Within ωB97M-V//ωB97X-D3(BJ), gaseous SO3 (name: sulfur trioxide) is found to have a weight of O-centered 2p orbitals in the vertical-ionization hole orbital of 100 % and a r_rms (ionized orbital, vertical ionization) of 1.6 Å.

NH3-assisted water attack on Si(SiH3)3–Br (molecular model of halogen-etched silicon) with Si–Br bond rupture in aqueous solution (3 further explicit waters, etchant at 1 mol/L, direct path with no adduct) was studied in r²SCAN-D4/SMD//B3LYP-D4 (remark: this method missed its lab check; rough, as its top isn't a saddle), where its activation free energy at 25 °C (largest rise from the reactants or any earlier minimum) equals 31.3 kJ mol⁻¹ and its log10 of the per-bond transition state theory rate in s⁻¹ at 25 °C in 1 M etchant equals 7.3.

the reaction H2* + Br* → HBr* + H* on Si-terminated C54-TiSi2(111) was studied in harmonic transition-state theory on rev-vdW-DF2 (remark: this method missed its lab check on barriers; DFT didn't follow the whole path), where its log10(k_f/s⁻¹) at 200 °C, per site at unit coverages equals 0.4, its log10(k_f/s⁻¹) at 300 °C, per site at unit coverages equals 2.0, its log10(k_f/s⁻¹) at 400 °C, per site at unit coverages equals 3.0 and its log10 of the reverse rate coefficient in s⁻¹ per surface site at 300 °C, for unit coverages of the reacting species equals 10.9.

a free-standing (001) slab of polar orthorhombic (Pca21) ZrO2 with 6 cation layers (polar axis c, with 2 × (O added as a peroxide) on each face per 27 Å² cell, faces named by its polarization as cut) was studied in one-shot HSE06 on r²SCAN+rVV10 orbitals and geometries (remark: not checked against measurements), where its E(parent bulk) − E(monoclinic P21/c bulk) equals 62.4 meV per cation.

Within transition-state theory on rev-vdW-DF2//r²SCAN+rVV10, the reaction O-H* + Ti(NMe2)4 → O-Ti(NMe2)3* + HNMe2 (Ti(NMe2)4 = tetrakis(dimethylamido)titanium) on amorphous Al2O3 with 7.2 OH per nm² (1.11 nm² cell, gas at 10 Pa) (remark: this method missed its lab check on sticking probabilities; one patch of a glass that a learned potential made; other bonds change too; the slab has a lower form) is found to have a log10(r_net / s⁻¹) per site at 150 °C, competing reactions neglected of 4.0, a log10(r_net / s⁻¹) per site at 250 °C, competing reactions neglected of 2.3, a log10(r_net / s⁻¹) per site at 350 °C, competing reactions neglected of 0.8 and a log10(r_net / s⁻¹) per site at 450 °C, competing reactions neglected of -0.2.

a shorted thin-film capacitor of wurtzite-structured AlN(0001) with C-terminated TaC(111) as top and bottom electrodes (8 cation planes thick, rock-salt TaC strained to fit the film, abrupt single-domain model) was studied in HSE06 band edges on the r²SCAN+rVV10 line-up (remark: this method missed its lab check), where its electron Schottky barrier height with polarization pointing away from the interface equals 1.75 eV, its electron barrier height for polarization directed toward the interface equals 3.43 eV, its hole Schottky barrier height with polarization pointing away from the interface equals 3.96 eV and its φ_Bp at the interface where P points from the film into the electrode equals 2.28 eV.

a free pair of neutral magnesium and tin atoms (lowest electronic state found, head-on collision, by centre-of-mass energy) was studied in scalar-relativistic LDA (remark: not checked against measurements), where its minimum internuclear distance at a collision energy of 1000 eV equals 0.522 Å and its minimum internuclear distance at a collision energy of 3000 eV equals 0.3517 Å.

hydrogen-occupied oxygen vacancy (one H) in a-In-Ga-Zn-O, metal atomic ratio In:Ga:Zn = 1:3:6 (mean over sites) was studied in HSE06 (relaxed in HSE06) + transition-state theory with r²SCAN prefactors (remark: a learned potential made the glass; not checked against measurements), where its log10 of the hop rate (s⁻¹) for the lowest-barrier jump of metal-bound H to form a hydroxyl, charge state +1, 100 °C equals -2.8, its log10 of the hop rate (s⁻¹) for the lowest-barrier jump of metal-bound H to form a hydroxyl, charge state +1, 250 °C equals 1.7 and its log10 of the hop rate (s⁻¹) for the lowest-barrier jump of metal-bound H to form a hydroxyl, charge state +1, 400 °C equals 4.2.

HfCl4 adsorbed on a full inhibitor layer of butanethiol (bound by BuSH + OH* → C4H9S* + H2O; 5.6 per nm²), less one molecule per cell, on Cu2O(100) with 5.6 bridging OH per nm² (a model of copper's native oxide) (1.43 nm² cell) was studied in transition-state theory on HSE06-D3(BJ)//r²SCAN+rVV10 (remark: not checked against measurements; with estimated vibrations), where its base-10 logarithm of the rate constant for desorption of the intact molecule in s⁻¹ at 150 °C equals 12.0 and its base-10 logarithm of the rate constant for desorption of the intact molecule in s⁻¹ at 250 °C equals 12.9.

Within r²SCAN+rVV10, polar orthorhombic (Pca21) HfO2 with Si on 3.12% of the cation sites and uncompensated vacancies on 3.12% of the O sites (stress-free, one quasi-random Hf31SiO62 cell, uniform polarization reversal with oxygen crossing the cation planes, through Pbcm) (remark: this method missed its lab check; real films switch at far lower fields) is found to have a forward-switching intrinsic E_c, from the steepest gradient of the energy–polarization path of 17.8 MV/cm and a theoretical intrinsic coercivity from the steepest slope of the polarization-reversal path, backward of 18.1 MV/cm.

gaseous (CH2SiH2)3 (name: 1,3,5-trisilacyclohexane) was studied in B2GP-PLYP-D3(BJ)//ωB97X-D3(BJ), where its IE_v equals 10.31 eV and its first adiabatic ionization energy equals 9.35 eV.

An ordered monolayer of the phosphonic acid C8H19O3P (R-PO(OH)2 → RPO3* + H2, R = octyl) on (110) face of bare tungsten (3.54 molecules per nm², 1 per cell) was studied in optB88-vdW on rev-vdW-DF2 geometries (remark: not checked against measurements), where its average reaction energy per adsorbate (uncoated surface and gas as reference, negative = favourable) equals -4.27 eV.